First-principles data

formula; theory; remark; result
Zr5Te4 on 4H-SiC(0001); r2SCAN with HSE06 band edges; this method failed its lab check; "φ_Bn 1.27 eV; φ_Bp 1.86 eV"
TiNiSn (110) with a cubic CdSe (110) overlayer; r2SCAN+rVV10 with HSE06 band edges; -; "valence-band offset (film minus the substrate) -1.28 eV; conduction-band offset (film minus the substrate) -0.49 eV"
LaLuO3 (100)/NiAl (110) junction; r2SCAN+rVV10; this method missed its lab check; film electronic permittivity (out-of-plane) 4.44
interface of β-(AlxIn1−x)2O3 (x = 0.75) with β-AlInxGa1−xO3 (x = 0.25) on a (−201) β-AlIn0.25Ga0.75O3 substrate; a dielectric-dependent hybrid + spin-orbit coupling; -; "conduction-band offset (second layer minus the first layer) -0.369 eV; calculated bandgap of the first layer 6.115 eV; calculated bandgap of the second layer 5.769 eV"
niobium in tantalum at 900 K; r²SCAN; -; "Gibbs free energy of grain boundary segregation -0.180 eV; solute segregation energy at the strongest trapping site -0.113 eV; volume change per dissolved impurity atom -0.047 Å^3"
La2Zr2O7 (110) with a BaSrTi2O6 (100) [perovskite (110)] overlayer; r2SCAN+rVV10 with HSE06 band edges; -; "valence-band offset (film minus the substrate) 0.34 eV; conduction-band offset (film minus the substrate) -1.90 eV"
P63/mmc Dy(10-10) on Ia-3 Y2O3(110); r2SCAN+rVV10; -; "shortest film–substrate distance 2.15 Å; interface dipole 2.14 eV"
Si (110) covered by Ca5Si3, with In segregated at the interface; r²SCAN; -; energy per unit interface area 0.48 J m⁻²
Ga2AsP (001) covered by In; r²SCAN; -; energy per unit interface area 0.36 J m⁻²
Zr (10-10)/Si2N2O (110) junction; r2SCAN+rVV10; this method failed a lab check: work of separation; work per unit area to separate the interface into two free surfaces 3.14 J m⁻²
P63/mmc MnAs(10-10) on Fm-3m MgO(100); r2SCAN+rVV10 with HSE06 band edges; this method failed a lab check: a barrier's change between two metals on one substrate; "φ_Bn 4.85 eV; φ_Bp 1.84 eV"
HfGe2 on α-Ga2O3(0001); r²SCAN; -; energy per unit interface area -3.24 J m⁻²
MgPd (110)/GaGeTe (0001) junction; r2SCAN+rVV10; this method failed a lab check: work of separation; work per unit area to separate the interface into two free surfaces 0.67 J m⁻²
a-P0.8Mg0.2O2.2/monolayer MoS2 heterojunction; r²SCAN; "a learned potential made the glass; this method failed its lab check"; "ρ (insulator) 2.020 g/cm³; gate dielectric optical permittivity ε_opt 2.019"
P213 RhSi(110) on P4/nmm TmOI(001); r2SCAN+rVV10; this method failed a lab check: work of separation; work per unit area to separate the interface into two free surfaces 0.27 J m⁻²
Pt3Y in contact with a-HfSiO4; r2SCAN with HSE06 band edges; "a learned potential made the glass; doubtful"; φ_Bp 4.292 eV
Ru4Si3 (001)/ZrB12 (100) junction; r2SCAN+rVV10; -; "work per unit area to separate the interface into two free surfaces 3.43 J m⁻²; shortest film–substrate distance 1.98 Å; contact potential difference V_CPD -0.32 eV"
PtBi on Si(111); r²SCAN; -; energy per unit interface area -0.16 J m⁻²
CsBr (110) with a Si3Ge (112) [diamond structure (110)] overlayer; r2SCAN+rVV10 with HSE06 band edges; -; "valence-band offset (film minus the substrate) 3.22 eV; conduction-band offset (film minus the substrate) -1.52 eV"
β-Ga2O3/β-Al0.75In0.25GaO3 on β-Ga2O3(−201); a dielectric-dependent hybrid + spin-orbit coupling; this method failed a lab check: barrier for holes; valence-band offset (first layer minus the second layer) -0.067 eV
4H-SiC (0001) covered by TaPt3; r2SCAN with HSE06 band edges; this method failed its lab check; "φ_Bn 1.56 eV; φ_Bp 1.57 eV"
crystalline MoScN2 in contact with a-ZrO2, with 4.5 O/nm² at the interface; r2SCAN with HSE06 band edges; "a learned potential made the glass; doubtful"; φ_Bp 2.966 eV
Y3Al5O12 (110) with a Sm2O2Te (103) overlayer; r2SCAN+rVV10 with HSE06 band edges; 4f levels left out; "valence-band offset (film minus the substrate) 3.28 eV; conduction-band offset (film minus the substrate) -0.94 eV"
Pd20Te7 (11-20)/Lu2Si2O7 (110) junction; r2SCAN+rVV10; -; "shortest film–substrate distance 2.18 Å; interface dipole 0.14 eV"
monoclinic Al2O3 (100)/Fe (100) junction; r2SCAN+rVV10; "an idealized interface; this method failed its lab check"; "inverse interfacial capacitance density at fixed ionic positions -0.6 m²/F; interface contribution to EOT (frozen ions) -0.2 Å"
BeO (10-10)/Rb2CaH4 (001) junction; r2SCAN+rVV10; -; "work per unit area to separate the interface into two free surfaces 0.69 J m⁻²; shortest film–substrate distance 1.75 Å; interface dipole 2.71 eV"
a-Y2Zn2O5/4H-SiC heterojunction; dielectric-dependent PBE0; a learned potential made the glass; calculated gate dielectric bandgap 4.536 eV
6H SiC(10-10) on Fm-3m PbS(100); r2SCAN+rVV10; -; shortest film–substrate distance 1.83 Å
crystalline HfTl in contact with a-Al2O3, with 2 O/nm² at the interface; r²SCAN; a learned potential made the glass; "Φ_m,vac (separated metal slab) 4.182 eV; unrelaxed work of adhesion 2.752 J m⁻²"
CuCrO2 (11-20) with a SiS2 (110) overlayer; r2SCAN+rVV10 with HSE06 band edges; -; "valence-band offset (film minus the substrate) -1.91 eV; conduction-band offset (film minus the substrate) -1.29 eV"
interface of CdTe with CdxMg1−xTe (x = 0.8125) on a (001) CdTe substrate; HSE06 + spin-orbit coupling; -; "conduction-band offset (second layer minus the first layer) 0.170 eV; valence-band offset (first layer minus the second layer) 0.119 eV; calculated bandgap of the first layer 1.266 eV; calculated bandgap of the second layer 1.555 eV"
amorphous Hf0.8Sc0.2O1.9 on 4H-SiC; r2SCAN with hybrid band edges; "a learned potential made the glass; this method failed a lab check: barrier for electrons"; CBO (insulator minus the semiconductor) 0.896 eV